## pair of neutral F and Sc atoms in vacuum, energies in the center-of-mass system, collision at zero impact parameter, lowest state found
scalar-relativistic r²SCAN results
remark: not checked against measurements
distance of closest approach (at 1000 eV): 0.376 Å
distance of closest approach (at 3000 eV): 0.2308 Å

## ordered Hf0.5Zr0.5O2 (Pc, monoclinic), N at an interstitial site, polar orthorhombic phase, Hf and Zr in alternate (001) planes, charge -1, on the O site with 2 Zr at 2.04 to 2.16 Å and 1 Hf at 2.13 Å, atom: O with 1 N at 1.48 Å, 3 Zr at 2.22 to 2.77 Å and 2 Hf at 2.36 to 2.87 Å, part of the defect
r²SCAN ΔSCF results
remark: such values missed their lab check
core-level O 1s binding-energy shift (relative to the mean over O's sites in the perfect crystal): 0.98 eV
initial-state part of the O 1s shift (relative to the mean over O's sites in the perfect crystal): 1.09 eV
final-state (screening) part of the O 1s shift (relative to the mean over O's sites in the perfect crystal): -0.11 eV

## one hydrogen atom incorporated on the titanium sublattice of C54-type TiSi2 at 1.8 Å below the silicon-terminated (111) face, axes a < b < c, H sits at the side of the vacancy, whose formation is included
rev-vdW-DF2 results
remark: the clean surface is partly reconstructed; metastable, as the impurity lies lower away from the site
height of H above the clean surface's top atoms: -0.35 Å
displacement of H from the lattice site: 1.93 Å
distance from H to the nearest Si: 1.64 Å
distance from H to the nearest Ti: 1.85 Å
Bader charge of H: -0.56 e
largest displacement of a host atom: 0.15 Å

## m-ZrO2(-111) hydroxylated with 4.5 bridging OH nm⁻², bis(ethylcyclopentadienyl)ruthenium adsorbed on a full inhibitor layer of (dimethylamino)trimethylsilane (bound by SiMe3(NMe2) + H* → SiC3H9* + C2H7N; 3.0 per nm²), less one molecule per cell,, 1.33 nm² slab cell, gas phase at 10 Pa
transition-state theory on rev-vdW-DF2//r²SCAN+rVV10 results
remark: not checked against measurements; with estimated vibrations
log10 of the equilibrium fractional coverage by the intact molecule, ignoring reactions (250 °C): -7.5